First-principles data

InGaZnO4 quenched into the amorphous state at 3 K ps⁻¹, O atom (bonded to 2 In, 1 Ga and 1 Zn; 3.12 Å from the defect) at an O vacancy holding one H (charge +1; as H on metal; the missing O was bonded to 2 In and 1 Ga; nearest metals Ga at 1.9 Å, In at 2.0 Å, In at 2.4 Å, Ga at 3.3 Å and Zn at 3.4 Å) by HSE06 on r2SCAN geometries (remark: such values missed their lab check; a learned potential made the glass) -> C_Q (e²qQ/h) of ¹⁷O 2.17 MHz
amorphous In-Ga mixed oxide with a molar In-to-Ga ratio of 3:1, O atom (bonded to 2 In and 2 Ga; 3.73 Å from the defect) at interstitial H (charge +1; as a hydroxyl; nearest metals Ga at 2.4 Å, In at 2.5 Å, Ga at 2.5 Å, In at 2.6 Å and In at 3.3 Å) by HSE06 on r2SCAN geometries (remark: such values missed their lab check; a learned potential made the glass; the sign means little, as η is near 1) -> C_Q (e²qQ/h) of ¹⁷O 2.59 MHz
In-Ga-Zn oxide (amorphous, 2:1:1 metal atomic ratio), O atom (bonded to 2 In, 1 Ga and 1 Zn at 1.87 to 2.26 Å), defect-free, melt-quenched sample 3 by HSE06 on r2SCAN geometries (remark: such values missed their lab check; a learned potential made the glass) -> C_Q (e²qQ/h) of ¹⁷O 2.29 MHz
amorphous In-Ga-Zn oxide (In:Ga:Zn = 10:1:1), O atom (bonded to 3 In and 1 Zn at 2.00 to 2.49 Å), defect-free, quenched sample 1 by r2SCAN with semicore states (remark: such values missed their lab check; a learned potential made the glass) -> C_Q (e²qQ/h) of ¹⁷O 1.77 MHz
amorphous In-Ga oxide (In:Ga = 1:2), O atom (bonded to 2 In and 1 Ga at 1.87 to 2.09 Å), defect-free, quenched sample 2 by LAK on r2SCAN geometries (remark: such values missed their lab check; a learned potential made the glass) -> C_Q (e²qQ/h) of ¹⁷O 4.65 MHz
amorphous Ga-Zn mixed oxide with a molar Ga-to-Zn ratio of 1:2, O atom (bonded to 2 Ga and 1 Zn; 3.84 Å from the defect) at interstitial H (charge -1; as H on metal; nearest metals Zn at 1.6 Å, Zn at 1.8 Å, Zn at 2.8 Å, Zn at 3.2 Å and Ga at 3.3 Å) by LAK on r2SCAN geometries (remark: such values missed their lab check; a learned potential made the glass; usually not the lowest form at this charge; includes a lasting rearrangement of the glass) -> C_Q (e²qQ/h) of ¹⁷O 5.76 MHz
amorphous In-Ga-Zn oxide (In:Ga:Zn = 1:3:2), O atom (bonded to 2 Ga and 1 Zn; 3.08 Å from the defect) at interstitial H (charge +1; as a hydroxyl; nearest metals Zn at 2.4 Å, In at 2.4 Å, Zn at 2.5 Å, Zn at 2.7 Å and Zn at 2.7 Å) by HSE06 on r2SCAN geometries (remark: such values missed their lab check; a learned potential made the glass) -> C_Q (e²qQ/h) of ¹⁷O 4.88 MHz
amorphous In-Zn mixed oxide with a molar In-to-Zn ratio of 1:1, O atom (bonded to 4 Zn at 1.90 to 2.10 Å), defect-free, melt-quenched sample 1 by LAK on r2SCAN geometries (remark: such values missed their lab check; a learned potential made the glass) -> C_Q (e²qQ/h) of ¹⁷O -1.87 MHz
amorphous In-Zn mixed oxide with a molar In-to-Zn ratio of 5:1, O atom (bonded to 4 In; 2.66 Å from the defect) at interstitial H (charge +1; as a hydroxyl; nearest metals In at 2.6 Å, In at 2.7 Å, In at 2.7 Å, In at 2.8 Å and In at 3.0 Å) by r2SCAN (remark: such values missed their lab check; a learned potential made the glass) -> C_Q (e²qQ/h) of ¹⁷O -2.60 MHz, electric-field-gradient (EFG) asymmetry η 0.72
amorphous In-Zn mixed oxide with a molar In-to-Zn ratio of 1:3, O atom (bonded to 1 In and 3 Zn at 1.95 to 2.28 Å), defect-free, melt-quenched sample 4 by r2SCAN with semicore states (remark: such values missed their lab check; a learned potential made the glass) -> C_Q (e²qQ/h) of ¹⁷O 3.25 MHz
amorphous In-Ga-Zn oxide (In:Ga:Zn = 3:1:1), O atom (bonded to 1 In and 2 Ga; 3.67 Å from the defect) at interstitial H (charge -1; as a hydroxyl; nearest metals Ga at 2.4 Å, Zn at 2.7 Å, Ga at 2.8 Å, Zn at 2.8 Å and Zn at 3.0 Å) by r2SCAN (remark: such values missed their lab check; a learned potential made the glass; it may ionize in a larger cell; metals trap two of the electrons, and in HSE06 such forms are almost never as stable as charge +1; includes a lasting rearrangement of the glass) -> C_Q (e²qQ/h) of ¹⁷O 5.16 MHz, electric-field-gradient (EFG) asymmetry η 0.21
In-Ga-Zn oxide (amorphous, 1:4:1 metal atomic ratio), O atom (bonded to 1 In and 3 Ga; to 1 In and 2 Ga without the defect; 2.75 Å from the defect) at interstitial H (charge -1; as a hydroxyl; nearest metals Ga at 2.4 Å, Ga at 2.4 Å, Ga at 2.5 Å, In at 2.7 Å and In at 2.9 Å) by r2SCAN (remark: such values missed their lab check; a learned potential made the glass; metals trap two of the electrons, and in HSE06 such forms are almost never as stable as charge +1; includes a lasting rearrangement of the glass) -> C_Q (e²qQ/h) of ¹⁷O 3.08 MHz, electric-field-gradient (EFG) asymmetry η 0.33
In-Ga-Zn oxide (amorphous, 1:1:4 metal atomic ratio), O atom (bonded to 4 Zn; 3.13 Å from the defect) at an O vacancy (charge +2; the missing O was bonded to 1 In, 1 Ga and 2 Zn; nearest metals Ga at 2.0 Å, Zn at 2.1 Å, Zn at 2.6 Å, In at 2.7 Å and Zn at 3.2 Å) by HSE06 on r2SCAN geometries (remark: such values missed their lab check; a learned potential made the glass; includes a lasting rearrangement of the glass) -> C_Q (e²qQ/h) of ¹⁷O -2.41 MHz
In-Ga-Zn oxide (amorphous, 3:1:2 metal atomic ratio), O atom (bonded to 2 In, 1 Ga and 1 Zn; to 1 In, 1 Ga and 1 Zn without the defect; 2.90 Å from the defect) at interstitial H (charge +1; as a hydroxyl; nearest metals In at 2.5 Å, Zn at 2.5 Å, Zn at 2.5 Å, Ga at 2.7 Å and Ga at 3.0 Å) by LAK on r2SCAN geometries (remark: such values missed their lab check; a learned potential made the glass) -> C_Q (e²qQ/h) of ¹⁷O 2.69 MHz
In-Ga-Zn oxide (amorphous, 1:2:1 metal atomic ratio), O atom (bonded to 1 In and 2 Ga; 1.43 Å from the defect) at an O vacancy holding two H (charge +2; as one H on metal and a hydroxyl; the missing O was bonded to 1 Ga and 3 Zn; nearest metals Zn at 1.8 Å, Zn at 1.9 Å, Zn at 2.1 Å, Ga at 2.4 Å and In at 3.4 Å) by r2SCAN (remark: such values missed their lab check; a learned potential made the glass) -> C_Q (e²qQ/h) of ¹⁷O 4.48 MHz, electric-field-gradient (EFG) asymmetry η 0.38
amorphous In-Ga-Zn oxide (In:Ga:Zn = 2:2:1), O atom (bonded to 3 In and 1 Ga at 2.09 to 2.18 Å), defect-free, quenched sample 2 by r2SCAN with semicore states (remark: such values missed their lab check; a learned potential made the glass) -> C_Q (e²qQ/h) of ¹⁷O 1.59 MHz